Simulation summary

monoclinic divanadium trioxide | Boltzmann equation in the hybrid HSE06 | share of the lattice thermal conductivity that is tunnelling between modes at 300 K by the Boltzmann equation in HSE06: 1.65 % | mean width of the phonons, as a share of their frequency, at 300 K by the Boltzmann equation in HSE06: 0.99 %
calcium metagermanate wollastonite [P-1] | Boltzmann equation in the hybrid HSE06 | share of the lattice thermal conductivity that is tunnelling between modes at 300 K by the Boltzmann equation in HSE06: 19.66 % | ratio of the best direction's lattice thermal conductivity to the worst's at 300 K by the Boltzmann equation in HSE06: 1.34 | lattice thermal conductivity in its worst direction at 300 K by the Boltzmann equation in HSE06: 2.33 W/(m K) | mean width of the phonons, as a share of their frequency, at 300 K by the Boltzmann equation in HSE06: 3.77 % | mean lattice thermal conductivity in HSE06 at 300 K: 2.81 W/(m K)
wolframite-type MnMoO4 [P2/c] | Boltzmann equation in the hybrid HSE06 | share of the lattice thermal conductivity that is tunnelling between modes at 300 K by the Boltzmann equation in HSE06: 13.19 % | mean width of the phonons, as a share of their frequency, in HSE06 at 300 K: 3.4 %
MgZnSi2P4 [I-4] | Boltzmann equation in the hybrid HSE06 | share of the lattice thermal conductivity that is tunnelling between modes at 300 K by the Boltzmann equation in HSE06: 0.58 % | ratio of the best direction's lattice thermal conductivity to the worst's at 300 K by the Boltzmann equation in HSE06: 1.00 | lattice thermal conductivity in its worst direction at 300 K by the Boltzmann equation in HSE06: 19.51 W/(m K) | mean width of the phonons, as a share of their frequency, in HSE06 at 300 K: 0.7 % | mean lattice thermal conductivity in HSE06 at 300 K: 19.53 W/(m K)